First-principles data

[PBEsol on HSE06 geometries] rock-salt MgO, Sc–vacancy complex (Sc_Mg–V_O), charge 0, spin 1/2, about C2v symmetry, nucleus: Mg with 5 O at 2.10 to 2.12 Å, 4.08 Å from the atom with the most spin (remark: the isotropic part lacks core polarization): isotropic ²⁵Mg hyperfine coupling a = 5.05 MHz, axial ²⁵Mg hyperfine coupling b (A∥ = a + 2b) = 0.15 MHz